First-principles data

barium strontium nickel hydride Ba3SrNi2H8 in Amm2; HSE06; energy of mixing ΔE_mix (reference states: Sr2NiH4 and Ba2NiH4, both in space group I4/mmm): 5.707 meV per atom
barium strontium nickel hydride BaSrNiH4 in Cmcm; PBEsol; energy of mixing ΔE_mix (reference states: Sr2NiH4 and Ba2NiH4, both in space group I4/mmm): 6.859 meV per atom